Computed values

At the r²SCAN+rVV10 level, the etch step (*Ge)(*GeH)2Ge(OH) + H2O(g) → (*GeH)2Ge(OH)2 + *GeH (H2O breaking the Ge-Ge back bond) on Ge(110) with a single hydrogen atom chemisorbed on each first-layer germanium atom (in-plane cell area of 1.36 nm²) (remark: the saddle covers only part of the step) shows a ZPE correction to the activation energy from the adsorbed state of -0.13 eV and a transition-state ZPVE relative to that of the separated reactants of -0.06 eV.
At the r²SCAN+rVV10 level, the etch step (*O)2Si(OH)2 + HF(g) → (*O)2SiF(OH) + H2O(g) (HF replacing OH) on OH-terminated a-SiO$_{2}$, 4.1 OH/nm² (Si site with initial Si–O bond lengths of 1.60, 1.63, 1.64 and 1.64 Å, cell area 1.45 nm²) (remark: one patch of a glass that a learned potential made; one site of one small amorphous model; the surface is metastable, as it has a lower form) shows a zero-point correction to the activation barrier from the adsorbed state of -0.05 eV and a ZPE correction to E$_{ads}$ before reaction of 0.08 eV.
According to r²SCAN+rVV10, the etch step (*Si)3SiBr + HCl(g) → (*Si)2SiBrCl + *SiH (HCl breaking the Si-Si back bond) on Si(111), with one Br on each top Si atom (1.15 nm² cell) has a ZPE correction to the activation energy from the adsorbed state of -0.04 eV, a transition-state ZPVE relative to that of the separated reactants of -0.02 eV, a ΔE$_{ZPE}$ of adsorption into the pre-reaction state of 0.02 eV and a ΔZPE_rxn (separated reactants → product) of 0.07 eV.
At the r²SCAN+rVV10 level, the reaction O-AlMe(OiPr)* + H2O2 → O-Al(OMe)(OiPr)* + H2O (oxidant's insertion; following O-H* + AlMe2(OiPr) → O-AlMe(OiPr)* + CH4; the grafted Al is bonded to one O and one OH of the surface) on hydroxylated α-Al$_{2}$O$_{3}$(0001) surface (15.3 bridging OH nm⁻²) (surface supercell of 1.37 nm²) shows a zero-point energy correction to the activation energy from the adsorbed state of -0.06 eV, a change in the transition-state energy on including ZPE, versus separated reactants of 0.02 eV, a ZPE(adsorbed state before reaction) − ZPE(separated reactants) of 0.08 eV and a ZPE contribution to the overall reaction energy, with reactants and products both at infinite separation of 0.04 eV.
According to r²SCAN+rVV10, the etch step (*Ge)(*GeF)(*Si)SiF + F(g) → (*Ge)(*GeF)SiF2 + *Si• (F• breaking the Si-Si back bond) on Si$_{0.5}$Ge$_{0.5}$(100)-(2×1), with one F on each dimer atom (Si site with initial d(Si–F) = 1.59 Å, d(Si–Si) = 2.36 Å, d(Si–Ge) = 2.39, 2.47 Å, 1.22 nm² supercell) (remark: its electronic state is in doubt; one random arrangement of the alloy; the etchant has already bound at the start; the saddle may be that of another motion) has a zero-point energy correction to the activation barrier, measured from the initial state of the path of -0.02 eV and a difference in zero-point vibrational energy between the transition state and the separated reactants of 0.03 eV.
At the r²SCAN+rVV10 level, the reaction O-H* + O-SiCl3* → (O)2SiCl2* + HCl (later ligand exchange; following O-H* + SiCl4 → O-SiCl3* + HCl; the grafted Si is bonded to two O of the surface) on (-111) surface of monoclinic HfO$_{2}$, hydroxylated with 2.3 terminal and 2.3 bridging OH per nm² (simulation cell of area 1.31 nm²) (remark: other bonds change too; the saddle may be that of another motion) shows a zero-point correction to the activation barrier (from an intermediate) of -0.10 eV.
At the r²SCAN+rVV10 level, the etch step (*N)2(*NH)SiH + HF(g) + H2O(g) → (*N)2SiHF···*NH2 + H2O(g) (HF adding across the Si-N back bond (to *NH), with H2O as the proton's relay) on β-Si$_{3}$N$_{4}$(0001) (NH$_{2}$: 6.0 nm⁻², NH: 6.0 nm⁻²) (in-plane cell area of 1.50 nm²) shows a ZPE correction to the activation energy from the adsorbed state of -0.07 eV and a zero-point correction ΔE$_{ZPE}$ to the adsorption energy of the co-adsorbed reactant pair of 0.14 eV.